Simulation summary

Fe9Ni8Te4 (P4/m) | r2SCAN meta-GGA | highest magnetic moment on any atom 2.99 Bohr magnetons | magnetization 1.15 T | magnitude of the spin polarisation of the Fermi-level density of states 35 % | E(lowest non-FM order) − E(FM) 37 meV per magnetic atom
CaMg7ScSn (Amm2) | r2SCAN meta-GGA (remark: the magnetic order is undecided) | highest magnetic moment on any atom 0.41 Bohr magnetons | magnetization 0.00 T | magnitude of the spin polarisation of the Fermi-level density of states 0.00 % | E(lowest non-FM order) − E(FM) 0.0 meV per magnetic atom
Ga2NiSe4 (P-3m1) | r²SCAN+rVV10 | highest magnetic moment on any atom 1.32 Bohr magnetons | magnetization 0.00 T | E(lowest non-FM order) − E(FM) -61 meV per magnetic atom
Cu16LiO32Y7 (P2) | B3LYP | highest magnetic moment on any atom 0.67 Bohr magnetons | magnetization 0.00 T | E(lowest non-FM order) − E(FM) -1 meV per magnetic atom